Simulation summary

r2SCAN meta-GGA run on Ba2HfO4 [Pbam] finished: mean Bader charge (Ba) = 1.53 e, mean Bader charge (Hf) = 2.66 e, mean Bader charge (O) = -1.43 e
r2SCAN meta-GGA run on Ca₂PtIn₃ [P6₃/mmc] finished: mean Bader charge (Ca) = 1.34 e, mean Bader charge (Pt) = -1.58 e, mean Bader charge (In) = -0.37 e
r2SCAN+rVV10 run on C₁₅H₂₁NO₃ [P2₁] finished: mean Bader charge (C) = 0.26 e, mean Bader charge (H) = 0.03 e, mean Bader charge (O) = -1.15 e, mean Bader charge (N) = -1.07 e
r2SCAN meta-GGA run on TaNbO4 [I41md] finished: mean Bader charge (Ta) = 2.72 e, mean Bader charge (Nb) = 2.35 e, mean Bader charge (O) = -1.27 e
r2SCAN meta-GGA run on PtAg₂Zn₆ [C2/c] finished: mean Bader charge (Pt) = -1.04 e, mean Bader charge (Ag) = -0.32 e, mean Bader charge (Zn) = 0.28 e
r2SCAN+rVV10 run on C₁₂H₂₁F₂NO₃S [P2₁] finished: mean Bader charge (C) = 0.28 e, mean Bader charge (H) = 0.07 e, mean Bader charge (O) = -1.25 e, mean Bader charge (N) = -1.36 e, mean Bader charge (S) = 1.73 e, mean Bader charge (F) = -0.69 e
r2SCAN+rVV10 run on Rb4KH5 [Immm] finished: mean Bader charge (Rb) = 0.77 e, mean Bader charge (K) = 0.79 e, mean Bader charge (H) = -0.77 e
r2SCAN meta-GGA run on melilite-type Pr₂Be₂GeO₇ finished: mean Bader charge (Pr) = 2.26 e, mean Bader charge (Be) = 1.76 e, mean Bader charge (Ge) = 2.47 e, mean Bader charge (O) = -1.50 e
r2SCAN meta-GGA run on WFe₂Ir [I-4m2] finished: mean Bader charge (W) = 0.71 e, mean Bader charge (Fe) = 0.26 e, mean Bader charge (Ir) = -1.24 e
r2SCAN+rVV10 run on Y₄NiTe₂Se [P2/m] finished: mean Bader charge (Y) = 1.65 e, mean Bader charge (Ni) = -2.21 e, mean Bader charge (Te) = -1.42 e, mean Bader charge (Se) = -1.56 e
r2SCAN+rVV10 run on Rb4HBr2Cl [P2/m] finished: mean Bader charge (Rb) = 0.83 e, mean Bader charge (H) = -0.79 e, mean Bader charge (Br) = -0.83 e, mean Bader charge (Cl) = -0.85 e
r2SCAN+U run on CrTi3Sb2(PO4)6 [P1] finished: mean Bader charge (Cr) = 1.99 e, mean Bader charge (Ti) = 2.40 e, mean Bader charge (Sb) = 1.50 e, mean Bader charge (P) = 3.90 e, mean Bader charge (O) = -1.48 e
r2SCAN+U+rVV10 run on Ag₃Fe₂Br₈ [C2/m] finished: mean Bader charge (Ag) = 0.57 e, mean Bader charge (Fe) = 1.26 e, mean Bader charge (Br) = -0.53 e
r2SCAN+rVV10 run on LiScIn₂Cl₆ [Fm-3m] finished: mean Bader charge (Li) = 0.91 e, mean Bader charge (Sc) = 2.01 e, mean Bader charge (In) = 0.85 e, mean Bader charge (Cl) = -0.77 e
r2SCAN+rVV10 run on Rb₃Ca₂PbBr₉ [P-3m1] finished: mean Bader charge (Rb) = 0.90 e, mean Bader charge (Ca) = 1.54 e, mean Bader charge (Pb) = 1.22 e, mean Bader charge (Br) = -0.78 e
r2SCAN+rVV10 run on TlInBr₄ [P2/c] finished: mean Bader charge (Tl) = 0.72 e, mean Bader charge (In) = 1.46 e, mean Bader charge (Br) = -0.54 e
r2SCAN meta-GGA run on Ti₅WIn₂ [I4/mmm] finished: mean Bader charge (Ti) = 0.87 e, mean Bader charge (W) = -2.36 e, mean Bader charge (In) = -0.99 e
r2SCAN meta-GGA run on Ba₃Sc₂O₅S [P4/mmm] finished: mean Bader charge (Ba) = 1.51 e, mean Bader charge (Sc) = 2.03 e, mean Bader charge (O) = -1.42 e, mean Bader charge (S) = -1.47 e
r2SCAN meta-GGA run on Rb₂Pd₃ZrS₆ [Fmmm] finished: mean Bader charge (Rb) = 0.86 e, mean Bader charge (Pd) = 0.29 e, mean Bader charge (Zr) = 2.12 e, mean Bader charge (S) = -0.78 e
r2SCAN+rVV10 run on Sb2Se [P1] finished: mean Bader charge (Sb) = 0.32 e, mean Bader charge (Se) = -0.63 e
r2SCAN meta-GGA run on TaWIr₆ [P4/mmm] finished: mean Bader charge (Ta) = 1.78 e, mean Bader charge (W) = 1.37 e, mean Bader charge (Ir) = -0.52 e
r2SCAN meta-GGA run on Sr₂LuBiO₆ [P2₁/c] finished: mean Bader charge (Sr) = 1.62 e, mean Bader charge (Lu) = 2.19 e, mean Bader charge (Bi) = 2.59 e, mean Bader charge (O) = -1.34 e
r2SCAN+rVV10 run on GaBi [Cmcm] finished: mean Bader charge (Ga) = 0.00 e, mean Bader charge (Bi) = 0.00 e
r2SCAN meta-GGA run on Ba₂Pd₆InP [R-3m] finished: mean Bader charge (Ba) = 1.34 e, mean Bader charge (Pd) = -0.48 e, mean Bader charge (In) = 0.38 e, mean Bader charge (P) = -0.19 e